First-principles data

compound & theory & remark & minimum adatom–S distance at the TS of the lowest-barrier hop [Å] & height above the topmost atom of the clean surface at the saddle point of the lowest-barrier hop [Å] & q_Bader at the saddle point of the easiest hop [e] & absolute Hirshfeld spin moment of the adatom at the saddle point of the easiest hop [μ_B] \\
\hline
single Pt adatom on 0.25 ML S/Pt(111) & r2SCAN+rVV10 & the program warned about an electronic state; the added element's arrangement is assumed & 2.14 & 0.74 & 0.01 & 0.00 \\